SevenNet-l3i5 (machine-learned potential) run on Nowotny–Juza LiZnAs finished: polycrystalline shear modulus in the Voigt-Reuss-Hill approximation = 30.65 GPa, polycrystalline Young's modulus (Hill) = 77.05 GPa, stiffness matrix element C11 = 85.67 GPa, stiffness matrix element C12 = 36.45 GPa, stiffness matrix element C44 = 35.49 GPa, Poisson's ratio (Voigt–Reuss–Hill average) = 0.257
PET-OMat-S (machine-learned potential) run on TaNbCN [Pmm2] finished: polycrystalline shear modulus in the Voigt-Reuss-Hill approximation = 184.9 GPa, polycrystalline Young's modulus (Hill) = 460.2 GPa, Poisson's ratio (Voigt–Reuss–Hill average) = 0.245, aggregate compressional wave velocity VP = 7.056 km/s, polycrystalline shear wave velocity = 4.102 km/s, θD^el = 603.3 K